| formula | space group | case | method | remark | result |
|---|---|---|---|---|---|
| hexagonal SbSeCl | P6₃mc | sheet, 2 ML | rVV10 | doubtful | E_vac − E_VBM 6.9 eV |
| tetragonal Y₅InTe₄ | I4/m | - | DFT-r2SCAN | - | formation energy per atom -1.4 eV per atom |